Computed values

Within r2SCAN, K2AgF4 (space group Cmce) is found to have a density of 3.47 g/cm³, an energy above competing phases of 22 meV/atom and a cohesive energy of 3.44 eV/atom.
Cs1 Cu1 F6 Fe1 (space group P2$_{1}$, monoclinic) was studied in r2SCAN+rVV10, where its density equals 4.48 g/cm³, its energy above competing phases equals -7 meV/atom and its cohesive energy equals 4.22 eV/atom.
Within r2SCAN, Be1 F6 Hf1 (space group I-4, tetragonal) is found to have a density of 5.15 g/cm³, an energy above competing phases of 135 meV/atom and a cohesive energy of 5.66 eV/atom.
Hf1 N2 Nd1 (space group Fd-3m, cubic) was studied in PBE, where its density equals 10.36 g/cm³, its energy above competing phases equals 15 meV/atom and its states at Fermi level equals 0.19 per eV per atom.
Within r2SCAN, H7 Li2 Nb1 (space group Amm2, orthorhombic) is found to have a density of 2.04 g/cm³, an energy above competing phases of 47 meV/atom and a cohesive energy of 2.85 eV/atom.
Within r2SCAN+U, Ag1 F8 Mo1 (space group I-4m2, tetragonal) is found to have a density of 4.36 g/cm³ and an energy above competing phases of 60 meV/atom.
Within r2SCAN, caesium dichloroiodide (space group Pa-3, cubic) is found to have a density of 3.39 g/cm³, an energy above competing phases of -37 meV/atom and a cohesive energy of 2.45 eV/atom. Experiment gives CsICl2 (R-3m) a density of 3.86 g/cm³.
Within r2SCAN, Cr1 Ni1 P4 (space group P2$_{1}$2$_{1}$2, orthorhombic) is found to have a density of 4.42 g/cm³, an energy above competing phases of 64 meV/atom, a cohesive energy of 3.98 eV/atom and a states at Fermi level of 0.21 per eV per atom.
Ba2Pb5Bi (space group I4/mmm) was studied in r2SCAN, where its density equals 9.38 g/cm³, its energy above competing phases equals 40 meV/atom, its cohesive energy equals 3.04 eV/atom and its states at Fermi level equals 0.49 per eV per atom.
YAlF6 (space group R-3) was studied in r2SCAN, where its density equals 3.26 g/cm³, its energy above competing phases equals 42 meV/atom and its cohesive energy equals 5.76 eV/atom.
Cl1 Hf1 Si1 (space group P4/nmm, tetragonal) was studied in r2SCAN+rVV10, where its density equals 7.19 g/cm³, its cohesive energy equals 5.27 eV/atom and its states at Fermi level equals 0.355 per eV per atom.
Sc1 Si2 Zr2 (space group P4/mbm, tetragonal) was studied in r2SCAN, where its density equals 5.01 g/cm³, its energy above competing phases equals 21 meV/atom, its cohesive energy equals 5.82 eV/atom and its states at Fermi level equals 0.66 per eV per atom.
BS (space group R-3m) was studied in PBE, where its density equals 2.16 g/cm³ and its cohesive energy equals 5.06 eV/atom.
B13 Hf2 Ta4 (space group Cmmm, orthorhombic) (spin polarisation off) was studied in r2SCAN, where its density equals 11.45 g/cm³, its cohesive energy equals 7.29 eV/atom and its states at Fermi level equals 0.22 per eV per atom.
Within r2SCAN, Be2 Mn1 Rh1 (space group Fm-3m, cubic) is found to have a density of 6.92 g/cm³, an energy above competing phases of 4 meV/atom, a cohesive energy of 4.56 eV/atom and a states at Fermi level of 0.25 per eV per atom.
Within r2SCAN+rVV10, LiBaCl3 (space group Cmcm) is found to have a density of 3.46 g/cm³, an energy above competing phases of 40 meV/atom and a cohesive energy of 4.18 eV/atom.
B1 Ba1 Bi1 S4 (space group C2/m, monoclinic) was studied in r2SCAN, where its density equals 4.50 g/cm³, its energy above competing phases equals -4 meV/atom and its cohesive energy equals 4.30 eV/atom.
Within r2SCAN, Rh8Cu3Ga5 (space group Pm-3m) is found to have a density of 10.74 g/cm³, a cohesive energy of 4.85 eV/atom and a states at Fermi level of 0.525 per eV per atom.
lithium aluminum disulfide (space group P4$_{1}$2$_{1}$2, tetragonal) was studied in r2SCAN, where its density equals 1.98 g/cm³, its energy above competing phases equals 31 meV/atom and its cohesive energy equals 4.21 eV/atom.
scheelite-type rubidium perrhenate was studied in r2SCAN, where its density equals 4.94 g/cm³ and its cohesive energy equals 5.33 eV/atom. In the lab, RbReO4 (I41/a) shows a density of 4.99 g/cm³ (H0_4).
Ba3 C3 N3 Rh1 (space group P6$_{3}$/m, hexagonal) was studied in r2SCAN, where its density equals 4.55 g/cm³ and its cohesive energy equals 5.62 eV/atom.
Within optB86b-vdW, Bi1 Br4 In1 (space group I4$_{1}$/a, tetragonal) is found to have a density of 4.94 g/cm³ and an energy above competing phases of 84 meV/atom.
Within r2SCAN, Na1 Rb1 S1 (space group P4/nmm, tetragonal) is found to have a density of 2.78 g/cm³ and an energy above competing phases of -36 meV/atom.
LaNiTe (space group P63/mmc) was studied in PBE, where its density equals 7.61 g/cm³, its energy above competing phases equals 106 meV/atom, its cohesive energy equals 4.77 eV/atom and its states at Fermi level equals 0.90 per eV per atom.